Computed values

Nb$_{4}$IrPd$_{3}$Si$_{4}$ (space group Pm, monoclinic), substitutional Ta impurity at the Nb site (site 3 of 4), on 1 of 8 sublattice sites / PET-OMAD-S (machine-learned potential) / substitution energy 0.2 eV
Pd$_{5}$AuAl$_{6}$ (space group P2/m, monoclinic) / r²SCAN / density of states within about 0.4 eV of the Fermi level 0.275 states/eV per atom
In$_{2}$Ga$_{2}$P$_{3}$As, (11-20)-oriented film, ca. 10 Å thick, in the ordered crystal's own setting / HISS / computed smallest direct gap 2.288 eV
TaW$_{2}$CrN$_{4}$ (space group P1, triclinic), neutral missing W atom (site 1 of 2), supercell size: 32 atoms, reference: pure elements / AM05 (remark: doubtful: it includes the strain energy of another functional's geometry) / formation energy 0.2 eV
SnTe$_{2}$ (tin ditelluride) (space group Pa-3, cubic), (110) face, film thickness 7.9 Å / HSE06 (remark: doubtful: the cells may differ in a second way, such as a distortion that only some of them made, so their differences needn't come from the stated change) / computed band gap 0.3 eV
scheelite-type europium vanadate, (001) face, film thickness 8.5 Å / r²SCAN / ionization energy 7.3 eV
Sc$_{4}$Rh$_{2}$CuZn (space group R-3m, rhombohedral) / MACE-MPA-0 (machine-learned potential) / volume 17 Å³/atom
Sn2Si2CGe3 (space group Cmm2), P substituting for C (next to 4 Sn), 25% P / HSE06 / density of states within about 0.4 eV of the Fermi level 0.089 states/eV per atom
Mg$_{2}$Hg$_{4}$S$_{2}$Te$_{3}$Se (space group Cm, monoclinic) / PBEsol / formation energy -0.5 eV/atom
Pb2HgO2Cl2 (space group C2/m), (010) surface, 5.8 Å film / PBEsol / electron affinity 3.4 eV
ZrGe (zirconium monogermanide) (space group Pnma, orthorhombic) / TASK / density of states within about 0.2 eV of the Fermi level 0.207 states/eV per atom
Y$_{3}$NiAlS$_{7}$ (space group P6$_{3}$, hexagonal), substitutional As impurity at the S site (site 3 of 3), on 1 of 14 sublattice sites / r2SCAN0 / computed gap between filled and empty levels 2.250 eV / net spin moment of the cell 3 μB / largest spin moment on one atom 1.486 μB